When Sb₂Te₃(0001) (R-3m)/InP(111)B (F-43m) is calculated with r2SCAN+rVV10, the work of separation W_sep is 0.43 J m-2, the closest atomic contact across the interface is 3.16 Å and the potential step due to the interface dipole is -0.45 eV.
When monolayer α-In₂Se₃ (octahedral In down)/NiTe₂ is calculated with r2SCAN+rVV10, the unrelaxed work of separation W_sep is 0.303 J m-2, the interlayer spacing at the contact is 3.321 Å, the contact work function is 4.642 eV and the change in E_vac after adding the 2D layer is -0.771 eV.
We ran r2SCAN+rVV10 on YGa₂(10-11) (P6/mmm)/BiNbO₄(010) (Pnna) and found that its closest atomic contact across the interface is 2.14 Å and its potential step due to the interface dipole is 1.12 eV.
When Ni(111) (Fm-3m)/Mg₄Ta₂O₉(0001) (P-3c1) is calculated with r2SCAN+rVV10, the closest atomic contact across the interface is 2.74 Å and the potential step due to the interface dipole is 1.05 eV.